formula; experimental value; theory; a-axis length [Å]; crystal density [g/cc]; mean nearest-neighbour distance [Å]
CsCl-type MgHg; a = 3.45 Å (cP2); PBEsol; 3.437; 9.196; 2.977